First-principles data

1T-hafnium disulfide (space group #164), two-dimensional structure, 3L; optB86b-vdW; ionisation energy 6.5 eV
Mo3ReS8 (space group Imm2), neutral vacant Mo site (site 1 of 2), 24-atom cell; PBE+D3(BJ); average outward breathing displacement of the defect's nearest neighbours -0.027 Å; maximum host-atom displacement Δr$_{max}$ 0.427 Å
PbCl2 (space group Fm-3m), (110) surface, 9.8 Å film; RPBE; calculated band gap 3.6 eV [measured: bulk PbCl2 (orthorhombic, Pnma): band gap 4.88 eV (298 K)]
FeAl2F9 (space group P-3m1); LDA+U; largest single-site spin moment (m$_{max}$) 4.277 μB